First-principles data

When the reaction Ta(NMe2)5 → C10H29N5Ta* + H* (by C-H scission; Ta(NMe2)5 = pentakis(dimethylamido)tantalum) at a full inhibitor layer of bis(dimethylamino)dimethylsilane (bound by SiMe2(NMe2)2 → SiC6H17N2* + ½ H2; 1.9 per nm²), less one molecule per cell, on clean Ru(0001) surface (at a gas pressure of 10 Pa, in a 1.57 nm² simulation cell) is calculated with transition-state theory on r2SCAN+rVV10 (remark: not checked against measurements; with estimated vibrations), the activation energy for reaction out of the adsorbed state from the Arrhenius equation at 250 °C is 0.28 eV, the base-10 logarithm of the Arrhenius A factor for reaction from the adsorbed precursor state in s⁻¹ at 250 °C is 9.6, the base-10 logarithm of the unimolecular rate constant from the adsorbed state in s⁻¹ at 250 °C is 6.9, the log10(k_rev/s⁻¹) at 250 °C is 6.4 and the log10 of the reaction probability per impingement at T = 250 °C is -1.8. When the reaction [C6H4N3]* + MoO2Cl2 → Cl* + [C6H4N3]MoO2Cl at a full inhibitor layer of benzotriazole (bound by benzotriazole + NH2* → C6H4N3* + NH3; 3.4 per nm²), less one molecule per cell, on amorphous Si3N4 with 4.3 NH2 and 4.3 NH per nm² (1.16 nm² cell, gas at 10 Pa) is calculated with transition-state theory on optB88-vdW//r2SCAN+rVV10 (remark: not checked against measurements; from a constrained structure, not a true saddle; its edge-sharing tetrahedra may be unusually reactive; one patch of a glass that a learned potential made; the slab has a lower form; with estimated vibrations), the activation energy for reaction out of the adsorbed state from the Arrhenius equation at 400 °C is 1.20 eV, the base-10 logarithm of the unimolecular rate constant from the adsorbed state in s⁻¹ at 400 °C is 4.3, the log10(k_rev/s⁻¹) at 400 °C is 11.0 and the log10 of the reaction probability per impingement at T = 400 °C is -4.6. When the reaction [C6H6N]* + MoOCl4 → Cl* + [C6H6N]MoOCl3 at a full inhibitor layer of aniline (bound by aniline → C6H6N* + ½ H2; 4.5 per nm²) on pristine TiN(100) (at a gas pressure of 10 Pa, in a 1.78 nm² simulation cell) is calculated with transition-state theory on r2SCAN+rVV10 (remark: not checked against measurements; an unconfirmed saddle; its electronic state is in doubt; other bonds change too; the adsorbed precursor is ionized, so this holds only at about one per cell; with estimated vibrations), the activation energy for reaction out of the adsorbed state from the Arrhenius equation at 400 °C is 0.37 eV, the base-10 logarithm of the Arrhenius A factor for reaction from the adsorbed precursor state in s⁻¹ at 400 °C is 10.9 and the base-10 logarithm of the unimolecular rate constant from the adsorbed state in s⁻¹ at 400 °C is 8.1. We ran transition-state theory on r2SCAN+rVV10 on the reaction O-H* + Ru(tmm)(CO)3 → O-Ru(CO)3(tmm·H)* (Ru(tmm)(CO)3 = tricarbonyl(trimethylenemethane)ruthenium) at a full inhibitor layer of acetylacetone (enol) (bound by Hacac + OH* → C5H7O2* + H2O; 3.1 per nm²), less one molecule per cell, on amorphous Ta2O5 surface with an OH density of 4.7 nm⁻² (at a gas pressure of 10 Pa, in a 1.27 nm² simulation cell) (remark: not checked against measurements; one patch of a glass that a learned potential made; the slab has a lower form; with estimated vibrations) and found that its activation energy for reaction out of the adsorbed state from the Arrhenius equation at 250 °C is 1.09 eV, its base-10 logarithm of the Arrhenius A factor for reaction from the adsorbed precursor state in s⁻¹ at 250 °C is 12.1, its base-10 logarithm of the unimolecular rate constant from the adsorbed state in s⁻¹ at 250 °C is 1.6, its log10(k_rev/s⁻¹) at 250 °C is 4.7 and its base-10 logarithm of the per-site forward rate in s⁻¹ at 250 °C, assuming no reverse reaction is -4.5.